WC predicts that IrNi4 (space group I4/m) has a net magnetic moment of 0.00 μB/atom.
DFT-PBEsol predicts that ordered Cu5Al0.5In0.5 (space group P-62m) ((2+2) SL) has a density of states within about 0.4 eV of the Fermi level of 0.286 states/eV per atom.